First-principles data

1. Si, Te_Si-F_i, charge 0, spin 1/2, about C3v symmetry, nucleus: Si with 4 Si at 2.36 Å, 4.49 Å from the atom with the most spin, mean of 3 alike: HSE06 hybrid DFT (remark: the cell is far too small for this state; sensitive to the k-mesh; the isotropic part lacks core polarization) isotropic part of the ²⁹Si hyperfine tensor -24.1 MHz, anisotropic ²⁹Si hyperfine constant b (A∥ = a + 2b) -0.03 MHz